DFT results

[DD-PBE0 on HSE06 geometries] zircon-type hafnium silicate, La dopant on a Hf site neighboring a F dopant on an O site (La_{Hf}–F_{O}), spin-1/2 center with charge -1, near-Cs symmetry (remark: this charge is never the stable one): sum of F atomic spin populations = 0.00 electrons, sum of Hf atomic spin populations = 0.05 electrons, sum of La atomic spin populations = 0.00 electrons, sum of O atomic spin populations = 0.41 electrons, sum of Si atomic spin populations = 0.54 electrons
[HSE] HfO2 [Pca21], F on O's site next to a vacancy of O, charge 0, spin 1/2, on the O site with 3 Hf at a mean 2.10 Å and the O site with 4 Hf at a mean 2.18 Å, about C1 symmetry (remark: the electron may be partly the host's own): sum of F atomic spin populations = 0.05 electrons, sum of Hf atomic spin populations = 0.69 electrons, sum of O atomic spin populations = 0.26 electrons